Simulation summary

Crystal	Space group	System	Method	Surface energy per unit area [J/m²]
(010) orthorhombic Pt4CuAl surface	Cmmm	-	PBEsol	1.90
ScAg3In2	P-62m	(21-30) surface	r2SCAN	0.61
(10-10) rhombohedral La3Ge2 surface	R-3	-	r2SCAN	0.85
CrV2O5	Cmcm	(100) surface	r2SCAN	1.04
(112) tetragonal LiMgAl2 surface	I4/mmm	-	r2SCAN	0.70
(111) monoclinic Ca2MgCdS4 surface	P2/m	-	r²SCAN+rVV10	0.58
(0001) rhombohedral Ti2V2Mn3Co surface	R-3m	-	r2SCAN	2.46
(100) cubic ordered Ga0.25Al0.75Sb surface	P-43m	-	r²SCAN+rVV10	1.01